Computed values

MACE-MPA-0 (machine-learned potential) predicts that trigonal AuSnBi [#156] has an isotropic shear modulus μ (Hill approximation) of 5.86 GPa, a Hill-averaged Young's modulus of 16.51 GPa, a single-crystal elastic constant C11 of 35.44 GPa, a single-crystal elastic constant C12 of 23.23 GPa, a single-crystal elastic constant C13 of 28.66 GPa and a single-crystal elastic constant C33 of 42.93 GPa.

r2SCAN gives Fe2PdNi6 [C2/m] an E$_{form}$ of -0.06 eV/atom.

HSE06 gives tetragonal TiGeO$_{4}$ [#82] a theoretical E$_{g}$^dir of 6.358 eV.

r2SCAN gives monoclinic scandium digermanate [#12] (using the Sc$_{2}$Si$_{2}$O$_{7}$ cell parameters) (remark: doubtful) a conduction-band effective mass of 0.55 m_0.

PBEsol predicts that BaYFe4O7 [I-4] has an E$_{form}$ of -1.86 eV/atom.

r2SCAN+D3(BJ) gives NbMo2S3Se3 [P3m1] a unit cell dimension a of 3.289 Å, a length of lattice vector c of 18.75 Å, a calculated density of 5.842 g/cm^3, an average distance from each atom to its closest neighbor of 2.467 Å, a smallest first-neighbour distance of sulfur of 2.420 Å and a maximum distance from S to its first-shell neighbors of 2.443 Å.

MS0 predicts that tetragonal Sr$_{2}$VInAl$_{2}$S$_{8}$ [#111] has a magnetization M of 0.14 μ_B/atom.

GFN1-xTB (tight binding) predicts that monoclinic VMo$_{3}$S$_{7}$Se [#8] has a near-Fermi-level density of states (DOS, window half-width ≈ 0.4 eV) of 0.556 states/eV per atom.